DFT results

Formula & Space group & Theory & Remark & ΔH_f [eV/atom] \\
\hline
monoclinic potassium actinium lanthanum selenide K2AcLaSe4 & #10 & r2SCAN+SOC & - & -2.10 \\
monoclinic AgInSe2O8 & #12 & hybrid DFT (HSE06) & - & -0.80 \\
hexagonal tungsten sulfide WS & #187 & PET-OMAD-S (machine-learned potential) & - & 0.00 \\
orthorhombic Ta-Ti-Au compound TaTi3Au2 & #38 & r2SCAN+D3(BJ)-ATM+SOC & - & -0.29 \\
tetragonal Hf-Cu-Zn compound HfCu2Zn & #123 & DFT (r2SCAN) & - & 0.01 \\
tetragonal Zr-Ga-Bi compound Zr2GaBi3 & #115 & MS1 & doubtful: it includes the strain energy of another functional's geometry & -0.40 \\
HfZrSnC & P-6m2 & DFT (r2SCAN) & - & -0.89 \\
rhombohedral Rb3AlGa2Bi3H3 & #146 & hybrid DFT (HSE06) & - & -0.31 \\
tetragonal ordered NbTaGe0.5Si0.5 & #99 & DFT (PBEsol) & - & -0.42 \\
tetragonal Ti-Mo-Pd compound Ti4MoPd3 & #123 & PET-MAD-S 1.6 (machine-learned potential) & - & -0.47 \\
tetragonal ordered ZrIn0.5Al0.5 & #119 & mBEEF & - & -0.42 \\
SnZr3SSe7 & P3m1 & r2SCAN+rVV10 & doubtful: it includes the strain energy of another functional's geometry & -1.33 \\
BaLuPd2Ga2 & P-3m1 & r2SCAN+SOC & - & -0.80 \\
monoclinic Ca-Y-Pt-Zn compound CaY3Pt4Zn2 & #5 & DFT (PBEsol) & - & -0.98 \\
Nb7Cu & P4/mmm & hybrid DFT (HSE06) & - & 0.05 \\
monoclinic Ba2Bi2O2Te2S & #12 & DFT (PBEsol) & - & -1.49 \\